Computed values

- Mg2ThS4 [Cmmm, orthorhombic]: DFT (PBEsol) volume 22.2 Å³/atom
- SnGe3Si6 [I-4m2]: r2SCAN meta-GGA calculated band gap 0.48 eV
- Sr2SbSnBi [P2_1/m, monoclinic]: r2SCAN meta-GGA calculated band gap 0.00 eV
- polar orthorhombic ZrO2: HSE06+BSE refractive index at 589 nm with excitons 2.346 [experiment: ZrO2 (phase not stated): refractive index = 2.2 (mean index)]
- Ga2In5As2Sb5 [R3m, rhombohedral]: DFT (PBEsol) (remark: without LO-TO splitting) highest zone-center phonon 235 cm-1
- WAlO4 [C2/m, monoclinic], [100]–[010] shear strain: +3%: r2SCAN meta-GGA lowest optical phonon at the zone centre (negative if imaginary) 157.3 cm⁻¹
- YCuSe2 [P2/m, monoclinic]: DFT-LDA calculated smallest direct gap 1.120 eV
- In2AlBAs4 [Amm2, orthorhombic], lattice fixed to that of In2AlBP4: HSE06 hybrid DFT calculated smallest direct gap 0.488 eV
- LaCoP [I4_1md, tetragonal], +0.8% biaxial strain parallel to (001): BEEF-vdW density of states within about 0.2 eV of the Fermi level 1.031 states/eV per atom, energy relative to the unstrained cell 1.312 meV/atom, mean in-plane stress, positive in tension 1.349 GPa
- B4PAsSb2 [R3m]: r2SCAN meta-GGA lowest optical phonon at the zone centre (negative if imaginary) 82.73 cm⁻¹
- PbCdBr2I2 [C2/m, monoclinic], [010]–[001] shear strain: +3.38%: HSE06+D3 calculated band gap 3.38 eV
- Mn2Pb [P6_3/mmc, hexagonal]: HSE06 hybrid DFT (remark: doubtful) volume 21.5 Å³/atom